DFT results

crystal; system; theory; remark; change from r2SCAN in the barrier to migrate 10 Å from the lowest site [eV]
interstitial Li in amorphous Zn2SiO4; charge state q = +1, arithmetic mean over cells; RPA on r2SCAN's orbitals; "not checked against measurements; a learned potential made the glass; a lower path may be missing; from 1 of 2 cells"; 0.04
extra aluminum atom in amorphous SiOₓ where x = 1.75; charge state q = +1, arithmetic mean over cells; RPA on r2SCAN's orbitals; "not checked against measurements; the glass is a bond-switching model; from 1 of 2 cells"; -0.03
interstitial Na in amorphous TeO2; charge state q = +1, arithmetic mean over cells; RPA on r2SCAN's orbitals; "not checked against measurements; a learned potential made the glass; from 1 of 2 cells"; 0.05
an extra Li atom in amorphous Sc2O3; charge +1, mean over cells; RPA on r2SCAN's orbitals; "not checked against measurements; a learned potential made the glass; from 1 of 2 cells"; 0.06
interstitial Li in amorphous Nb2O5; charge state q = +1, arithmetic mean over cells; RPA on r2SCAN's orbitals; "not checked against measurements; a learned potential made the glass; from 1 of 2 cells"; -0.11
interstitial Al atom in a-SiO2 with an OH:Si ratio of 1:6; charge state q = +1, arithmetic mean over cells; RPA on r2SCAN's orbitals; "not checked against measurements; the glass is a bond-switching model; a lower path may be missing; from 1 of 3 cells"; 0.18
interstitial Li in amorphous SiO2; charge state q = +1, arithmetic mean over cells; RPA on r2SCAN's orbitals; "not checked against measurements; a learned potential made the glass; from 1 of 4 cells"; 0.04
interstitial K in amorphous Al2SiO5; charge state q = +1, arithmetic mean over cells; RPA on r2SCAN's orbitals; "not checked against measurements; a learned potential made the glass; a lower path may be missing; from 1 of 2 cells"; -0.05
one extra Cu atom in phosphosilicate glass whose P:Si atomic ratio is 1:8; charge state q = +1, arithmetic mean over cells; RPA on r2SCAN's orbitals; "not checked against measurements; the glass is a bond-switching model; from 1 of 3 cells"; -0.17
one extra K atom in phosphosilicate glass whose P:Si atomic ratio is 1:8; charge state q = +1, arithmetic mean over cells; RPA on r2SCAN's orbitals; "not checked against measurements; the glass is a bond-switching model; from 1 of 3 cells"; 0.00
extra Na atom in fluorosilicate glass (SiOF) with 7% F; charge state q = +1, arithmetic mean over cells; RPA on r2SCAN's orbitals; "not checked against measurements; the glass is a bond-switching model; from 1 of 3 cells"; -0.01
interstitial K in amorphous La2Si2O7; charge state q = +1, arithmetic mean over cells; RPA on r2SCAN's orbitals; "not checked against measurements; a learned potential made the glass; from 1 of 2 cells"; 0.03